Calculated properties

HSE03 run on InGaMgO4 (Imma) finished: calculated band gap = 3.65 eV
r2SCAN run on rhombohedral BiCsF₆K₂ (No. 146), pressure: 3 GPa finished: volume = 19.2 Å³/atom
HSE06 run on monoclinic Mg₂PbSeSnTe₃ (No. 6) finished: formation energy = -0.71 eV/atom
vdW-DF run on tetragonal Cd₂Hg₂MgSe₅ (No. 119), -2.4% strain applied along the [110] axis finished: volume = 31.6 Å³/atom
PBEsol run on tetragonal AuCu₂In (No. 123) finished: elastic constant C13 = 125.8 GPa, elastic constant C33 = 147.6 GPa, elastic constant C44 = 61.44 GPa, Poisson's ratio (Hill average) = 0.374, longitudinal speed of sound in a polycrystal = 3.931 km/s, transverse speed of sound in a polycrystal = 1.761 km/s
r2SCAN run on rhombohedral rubidium dibromoiodate (No. 166) (remark: without LO-TO splitting) finished: highest zone-center phonon frequency = 161 cm-1
r2SCAN run on ZrPtPdIn (Imm2) finished: volume = 17.9 Å³/atom
r2SCAN run on Ga2Al2N3As (Cmm2) finished: shear modulus (Hill average) = 84.03 GPa, Young's modulus (Hill average) = 211.8 GPa, Poisson's ratio (Hill average) = 0.260, Vickers hardness (empirical estimate) = 12.69 GPa, longitudinal speed of sound in a polycrystal = 7.348 km/s, transverse speed of sound in a polycrystal = 4.182 km/s